First-principles data

Compound  Space group  Method  Remark  Result
Li2NaSe4U  I4/mmm, no. 139  HSE  -  computed direct band gap 1.70 eV
AlAuS2  P6_3/mmc, no. 194  r²SCAN  -  computed direct band gap 2.22 eV; computed band-gap energy (incl. SOC) 1.89 eV
Ac2O5PdRa  P4/mbm, no. 127  HSE  -  computed direct band gap 4.24 eV; computed band-gap energy (incl. SOC) 4.20 eV; computed lowest direct bandgap including spin-orbit interaction 4.21 eV
CoCO3  R-3c  GW (G₀W₀@r2SCAN)  -  computed direct band gap 4.24 eV; computed band-gap energy (incl. SOC) 4.10 eV; VBM quasiparticle weight Z 0.70; Z factor at the conduction band edge 0.70
AsCu2O5  Pc, no. 7  r²SCAN  -  computed direct band gap 0.23 eV
CuSSrTe2Y  Cmcm, no. 63  HSE  -  computed direct band gap 1.75 eV; computed band-gap energy (incl. SOC) 1.04 eV; computed lowest direct bandgap including spin-orbit interaction 1.62 eV
Ba6Bi3Sb  P2_1/c, no. 14  r2SCAN+rVV10  -  computed direct band gap 0.87 eV; computed band-gap energy (incl. SOC) 0.61 eV
Na2O8P2V  P4bm, no. 100  HSE  -  computed direct band gap 4.37 eV
C6H16Cl2GeP2  C2/c, no. 15  HSE  -  computed direct band gap 4.71 eV; computed band-gap energy (incl. SOC) 4.67 eV
Cs3Sc2As3  P21/m  HSE  -  computed direct band gap 1.15 eV; computed band-gap energy (incl. SOC) 1.13 eV
TlYCo2Cl8  R-3  r2SCAN+U+rVV10  -  computed direct band gap 3.22 eV; computed band-gap energy (incl. SOC) 3.21 eV
C12H16CaN12O16Rb2  C2/m, no. 12  HSE  -  computed direct band gap 6.27 eV; computed band-gap energy (incl. SOC) 6.20 eV
CsCu3Na2P2  R-3m, no. 166  HSE  -  computed direct band gap 1.13 eV; computed band-gap energy (incl. SOC) 1.12 eV
CeK2TbTe4  P2/m, no. 10  HSE  4f levels left out  computed direct band gap 2.04 eV
skutterudite iridium triphosphide  -  HSE  -  computed direct band gap 1.08 eV; computed band-gap energy (incl. SOC) 0.79 eV; computed lowest direct bandgap including spin-orbit interaction 1.14 eV
AuCl8H2Tl  P-1, no. 2  HSE  -  computed direct band gap 2.91 eV; computed band-gap energy (incl. SOC) 2.90 eV; computed lowest direct bandgap including spin-orbit interaction 2.93 eV